DFT results

We ran r²SCAN on InAlO3 [Cm] (remark: doubtful: it includes the strain energy of another functional's geometry) and found that its formation energy from the elements is -2.4 eV per atom.